When tetragonal Pd5HgAs (#123) is calculated with PBEsol+DMFT, the long-time d-shell moment in the paramagnet (maximum over sites) is 0.015 μ_B and the largest unscreened (instantaneous) d-shell local moment is 0.671 μ_B. When Hf substituting for Nb (site 2 of 5) in Nb5CrCN5 (Pm) (1 in 10) is calculated with PBEsol+DMFT (remark: not the ground state), the long-time d-shell moment in the paramagnet (maximum over sites) is 3.105 μ_B and the largest unscreened (instantaneous) d-shell local moment is 3.358 μ_B. When Zr4NbN4 (I4/m) is calculated with PBEsol+DMFT, the long-time d-shell moment in the paramagnet (maximum over sites) is 0.125 μ_B, the largest unscreened (instantaneous) d-shell local moment is 1.663 μ_B and the quasiparticle mass enhancement 1/Z is 1.052. We ran PBEsol+DMFT on trigonal Cr2S3Se (#156) and found that its long-time d-shell moment in the paramagnet (maximum over sites) is 0.087 μ_B and its largest unscreened (instantaneous) d-shell local moment is 1.953 μ_B. We ran PBEsol+DMFT on cubic MnRhPtAl (#216) and found that its long-time d-shell moment in the paramagnet (maximum over sites) is 3.878 μ_B and its largest unscreened (instantaneous) d-shell local moment is 3.986 μ_B. When the (100) surface of Fe2NiGa (I4/mmm) (6.9 Å film) is calculated with PBEsol+DMFT, the long-time d-shell moment in the paramagnet (maximum over sites) is 2.410 μ_B and the largest unscreened (instantaneous) d-shell local moment is 2.652 μ_B. When bcc iron is calculated with PBEsol+DMFT, the long-time d-shell moment in the paramagnet (maximum over sites) is 1.652 μ_B and the largest unscreened (instantaneous) d-shell local moment is 2.281 μ_B. We ran PBEsol+DMFT on the (010) surface of TiSiC2 (Pmc21) (11.9 Å film) and found that its long-time d-shell moment in the paramagnet (maximum over sites) is 0.029 μ_B and its largest unscreened (instantaneous) d-shell local moment is 1.454 μ_B.